Compound & Functional & Remark & Energy of the defect at the boundary minus that of the same defect in bulk CuAl2 [eV] \\
\hline
diffusion of the Al self-interstitial along the (101)[010] symmetric tilt grain boundary in θ-CuAl2 & RPBE & not checked against measurements; the defect's lowest form includes an antisite, and might come apart; a lower structure of the clean boundary exists & -0.65 \\